DFT results

## ScIn2AlN4 (space group Cmmm), -1% uniaxial strain along [001]
DD-RSH-CAM results
calculated lowest direct bandgap: 2.188 eV